Simulation summary

With r2SCAN, we obtain for AlPd2Zr2 (space group P4/mbm) an electric field gradient (EFG) Vzz at zirconium nuclei of 5.04 ×10²¹ V/m², an electric field gradient asymmetry η at the zirconium nucleus of 0.63, a Zr quadrupolar coupling constant CQ (absolute value) of 21.4 MHz, a highest Zr NQR frequency of 6.03 MHz, an electric field gradient (EFG) Vzz at palladium nuclei of 12.6 ×10²¹ V/m² and an electric field gradient asymmetry η at the palladium nucleus of 0.04.
Calculations on RbBeAmF6 (space group P21/m) with HSE06 yield a computed band-gap energy of 3.82 eV.
With r²SCAN+U+rVV10 shifted to the HSE06 gap, we obtain for CoAgKCl6 (space group C2) a principal refractive index at 589 nm (axis inclined 14° to c) of 2.35, a refractive index at 589 nm in a direction 14° from the a axis of 3.06 and a refractive index nb at 589 nm of 3.27.
Calculations on SnAuSe4 (space group C2/m) with r²SCAN+rVV10 yield a spectral width of the indefinite-permittivity range of 0.64 eV and an interband ε2 averaged over 800–2500 nm of 18.
Calculations on TiSrRbCl6 (space group Cc) with r²SCAN+U+rVV10 yield a mean Bader charge on rubidium atoms of 0.87 e, a mean Bader charge on strontium atoms of 1.66 e, a mean Bader charge on titanium atoms of 1.92 e and a mean Bader charge on chlorine atoms of -0.74 e.
With r2SCAN, we obtain for AlZnB (space group P3m1) a spectral width of the indefinite-permittivity range of 0.00 eV and an interband ε2 averaged over 800–2500 nm of 66.
Calculations on Ga3Ni4Sr2 (space group Cmce) with r2SCAN yield an absorptive part of the interband relative permittivity at 3 eV of 9.8 and an absorptive part of the interband relative permittivity at 5 eV of 5.2.
Calculations on Pb2Cu3O14N2Se2 (space group Cmc2_1) with HSE06 yield a maximum absolute site-projected moment within Cu spheres of 0.73 μ_B and a maximum absolute site-projected moment within O spheres of 0.21 μ_B.